DFT results

Q: What does r2SCAN50+SOC give for CsK2Rb2F5 [C2/m] (remark: doubtful: it includes the strain energy of another functional's geometry)?
A: The energy of mixing from CsRb4F5 and CsK4F5 in the C2/m structure is 2.977 meV/atom.